Q: What does rev-vdW-DF2 give for the band of the As-H stretch of AsH2 bonded to Si (the higher in wavenumber of 2 such; one mode per cell) at the reacting site after the step AsH3(g) → AsH2* + H* (at the two atoms of one dimer (bare Si and bare Ge)) on clean Si(001)-2×1 (2.4 nm² cell) (remark: not checked against measurements; the product may have lower forms)?
A: The absolute IR intensity A per cell (E-field perpendicular to the surface) is 3.4 km/mol.

Q: What does RPBE//rev-vdW-DF2 give for NH3 adsorbed on Mo/Si-terminated tetragonal MoSi2(110) (remark: the same calculation in rev-vdW-DF2 missed its lab check on binding energies)?
A: The adsorption free energy in the harmonic approximation at 200 °C and 10 Pa is 0.43 eV, the adsorption free energy in the harmonic approximation at 300 °C and 10 Pa is 0.64 eV and the adsorption free energy in the harmonic approximation at 400 °C and 10 Pa is 0.86 eV.

Task: estimate the DD-PBE0 on HSE06 geometries result for a Zn antisite on the Ga site in InGaZnO4 [P2/m] (Ga and Zn ordered in rows, charge +1, spin 1, about Cs symmetry, nucleus: In with 6 O at 2.16 to 2.23 Å, 4.68 Å from the atom with the most spin).
Answer: CQ(¹¹⁵In) 195 MHz and integrated spin magnetization in the atom's Voronoi volume -0.001 electrons

Q: What does HSE06 give for the complex formed by a missing O atom and a Sn dopant on a Hf site in monoclinic HfO2 [P2_1/c] (charge -1, spin 1/2, on the O site with 3 Hf at a mean 2.08 Å, about C1 symmetry, nucleus: O with 3 Hf at 2.07 to 2.15 Å, 2.89 Å from the atom with the most spin)?
A: The ¹⁷O principal hyperfine coupling constant (smallest in magnitude) is -20.2 MHz, the intermediate-magnitude principal value of the ¹⁷O hyperfine tensor is -20.3 MHz, the largest-magnitude principal value of the ¹⁷O hyperfine tensor is -28.1 MHz and the core-polarisation term of the isotropic ¹⁷O HFCC is 1.64 MHz.

Task: estimate the transition-state theory with Eckart tunneling on PW6B95-D3(BJ)//ωB97X-D3(BJ) result for the gas-phase reaction HfCl4 + C6H5OH → Hf(OC6H5)Cl3 + HCl (second reactant: a molecular model of a phenolic hydroxyl; surface modeled: an oxidised carbon mask, or a resist) (remark: not checked against measurements).
Answer: common logarithm of the high-pressure limiting rate coefficient in cm³ molecule⁻¹ s⁻¹ at 100 °C -16.1, common logarithm of the high-pressure limiting rate coefficient in cm³ molecule⁻¹ s⁻¹ at 200 °C -15.7, common logarithm of the high-pressure limiting rate coefficient in cm³ molecule⁻¹ s⁻¹ at 300 °C -15.5 and common logarithm of the high-pressure limiting rate coefficient in cm³ molecule⁻¹ s⁻¹ at 400 °C -15.3

Task: estimate the r2SCAN+rVV10 result for tetragonal (P42/nmc) ZrO2 with Ba on 6.25% of the cation sites and compensating vacancies on 3.12% of the O sites (clamped to the polar phase's (001) plane at 0% biaxial strain, in its own lowest orientation, one quasi-random Zr30Ba2O62 cell) (remark: the tetragonal cell is distorted, and is tetragonal only on average).
Answer: crystal volume per cation-sublattice site 34.77 Å3 and σin-plane, mean (+ tensile, − compressive) 3.4 GPa

Q: What does RPBE//rev-vdW-DF2 give for MoH2Cp2 adsorbed on Mo(110) precovered with 11.4 NH per nm² (1.75 nm² cell) (remark: the same calculation in rev-vdW-DF2 missed its lab check on clean surfaces; it may split as it lands)?
A: The adsorption energy, with more negative values meaning stronger binding is 0.34 eV.

Task: estimate the HSE06 result for a Hg dopant on a Ga site in wurtzite GaN (net spin 1 μB at charge 0 and 0 μB at charge -1) (remark: such values missed their lab check).
Answer: emission bandwidth at 0 K for electron capture by a center of charge 0 0.35 eV

Q: What does CCSD(T)//ωB97X-D3(BJ) give for the gas-phase dissociative ionization e⁻ + GeF2I2 → GeFI2⁺ + F + 2 e⁻ (remark: not checked against measurements)?
A: The minimum energy thermochemically required for the reaction at 0 K is 13.06 eV.

Q: What does r2SCAN give for O at an interstitial site in TiAl3 [I4/mmm] (another low site, O next to 1 Ti and 4 Al, 1.83 Å from the nearest ideal Ti site)?
A: The energy quantum of the softest of the three localised oxygen vibrations with the host held fixed is 31 meV, the energy quantum of the second-highest of the three localised oxygen vibrations with the host held fixed is 31 meV and the energy of the highest of the three local vibrational modes of O in a frozen host lattice is 60 meV.

Task: estimate the RPBE on rescaled r2SCAN geometries result for a free-standing 0.98 nm diameter [110] nanowire of RhAl [Pm-3m] (24 atoms per repeat, as Al12Rh12) (remark: this method missed its lab check on elements' work functions).
Answer: workfunction ϕ 4.32 eV

Q: What does PBEsol give for the nonpolar orthorhombic Pbcn polymorph of HfO2 in which Al occupies 3.12% and Sc occupies 3.12% of the metal sites while vacancies on 1.56% of the O sites maintain electroneutrality (stress-free, one quasi-random Hf30AlScO63 cell) (remark: not checked against measurements)?
A: The min(apc, bpc, cpc) is 4.904 Å, the second-longest pseudocubic lattice parameter is 5.187 Å and the longest edge of the pseudocubic cell is 5.686 Å.

Task: estimate the scalar-relativistic r2SCAN result for an isolated pair of neutral Li and Lu atoms (lowest electronic state found, head-on collision, by centre-of-mass energy) (remark: not checked against measurements).
Answer: minimum approach distance at an energy of 1000 eV 0.3437 Å and minimum approach distance at an energy of 3000 eV 0.2168 Å

Q: What does r2SCAN+rVV10//rev-vdW-DF2 give for Ti(N(CH3)2)(NH)/TiN(100) (N/Ti-terminated) (remark: the same calculation in rev-vdW-DF2 missed its lab check)?
A: The energy of formation from Ti(s), CH4(g), NH3(g) and H2(g) is 0.37 eV.

Task: estimate the ωB97M-V//ωB97X-D3(BJ) result for the gas-phase dissociation Hf(NEtMe)3⁻ → Hf(NEtMe)2 + NEtMe⁻ (remark: not checked against measurements; more diffuse functions might bind the anion more).
Answer: reaction energy for dissociation at 0 K 3.28 eV

Task: estimate the rev-vdW-DF2//r2SCAN+rVV10 result for the reaction O-[C3H9Si]* + MoOF4 → O-MoOF3* + [C3H9Si]F at a full inhibitor layer of (dimethylamino)trimethylsilane (bound by SiMe3(NMe2) + H* → SiC3H9* + C2H7N; 2.8 per nm²) on a-SiO2 slab with 4.1 surface OH per nm² (1.45 nm² cell) (remark: not checked against measurements; one patch of a glass that a learned potential made; the separated products may be too high; the slab has a lower form).
Answer: reaction energy to the fully separated products, referenced to the separated reactants 0.12 eV

Q: What does r2SCAN+rVV10//PBE0-D3(BJ) give for the gas-phase reaction Hacac → CH3C(O)CHCCH2 + H2O (Hacac: acetylacetone (enol)) (remark: not checked against measurements)?
A: The ΔHr(T = 298 K) is 188.1 kJ mol⁻¹.

Task: estimate the r2SCAN result for Ru on Ga's site in zinc-blende GaAs [F-43m] (charge +1).
Answer: Ru-As bond length (4 nearest As atoms) 2.37 Å and spring constant along the Ru–As axis for each of the 4 nearest As atoms 9.3 eV/Å²

Q: What does r2SCAN give for an O atom (bonded to 2 In and 1 Ga; 2.53 Å from the defect) at interstitial H (charge -1; as a hydroxyl; nearest metals In at 2.6 Å, In at 2.6 Å, In at 3.2 Å, Ga at 3.2 Å and In at 3.3 Å) in a-In-Ga-O (cation ratio In:Ga = 3:1) (remark: not checked against measurements; a learned potential made the glass; it may ionize in a larger cell; metals trap two of the electrons, and in HSE06 such forms are almost never as stable as charge +1; without the cell's charged background, about 0.2 eV higher per unit of positive charge; with the core hole its sign may differ)?
A: The initial-state ΔBE(O 1s) vs. the O mean in the defect-free film is -0.44 eV and the initial-state O 1s core-level binding energy shift relative to the same atom in the defect-free structure is 0.13 eV.

Task: estimate the harmonic transition-state theory on r2SCAN+rVV10//rev-vdW-DF2 result for the reaction NH* → H* + N* on Al/Ni-terminated NiAl(110) precovered with 10.7 O per nm² (0.94 nm² cell) (remark: the same calculation in rev-vdW-DF2 missed its lab check on clean surfaces' barriers; the surface itself rearranges; the layer rearranges into a higher form than its reference, and a lower one may exist).
Answer: lg(k_fwd/s⁻¹) at 200 °C 1.8, lg(k_fwd/s⁻¹) at 300 °C 3.9 and lg(k_fwd/s⁻¹) at 400 °C 5.3

Task: estimate the r2SCAN+rVV10 result for the 180° domain wall parallel to (21-30) in CuI (wurtzite, P6_3mc) (an IDB* with a kink every 2½ cells, whose step moves those kinks) (remark: this method missed its lab check).
Answer: expansion perpendicular to the domain wall -13 pm

Q: What does a collision-limit estimate on CCSD(T)//PBE0-D3(BJ) give for the gas-phase reaction Si(SiH3)F3 → Si(SiH3)F2 + F (remark: not checked against measurements)?
A: The upper limit of log10 k∞ (k∞ in s⁻¹) at 200 °C is -55.6, the upper limit of log10 k∞ (k∞ in s⁻¹) at 300 °C is -42.8 and the upper limit of log10 k∞ (k∞ in s⁻¹) at 400 °C is -33.7.

Task: estimate the PBEsol on r2SCAN geometries result for Rh on W's site in amorphous WN (mean over sites) (remark: not checked against measurements; a learned potential made the glass).
Answer: substitutional formation energy referenced to bulk Rh and bulk W 1.05 eV

Task: estimate the r2SCAN result for O interstitial in amorphous In-Ga-Zn-O (In:Ga:Zn = 2:3:1) (at a site where it rests at charge 0 as a peroxide ion, with O bonded to Ga at 1.89 Å, In at 2.37 Å, and O bonded to Ga at 1.94 Å, In at 2.20 Å, Fermi level at the conduction band minimum, against ½O2) (remark: a learned potential made the glass; not checked against measurements, and a related check on crystals missed; a single hole may be bound too weakly; one site in one model).
Answer: formation energy at charge -1 0.34 eV